Simulation summary

Within optB88-vdW//rev-vdW-DF2, RhCl(PF₃)₂ adsorbed on the Al/Rh-terminated RhAl(110) surface (remark: the same calculation in rev-vdW-DF2 missed its lab check; some starts fell apart, so it may be short-lived) is found to have a surface binding energy of the adsorbate, E_b (negative if bound) of -3.14 eV and a formation energy relative to Rh(s), HCl(g), HF(g), PH₃(g) and H₂(g) of -6.16 eV. Within ωB97M-V//ωB97X-D3(BJ), the gas-phase ion-pair formation e⁻ + FeI3 → FeI2⁺ + I⁻ + e⁻ (remark: not checked against measurements; a ground state's spin is unsure) is found to have a thermochemical threshold at 0 K of 7.51 eV.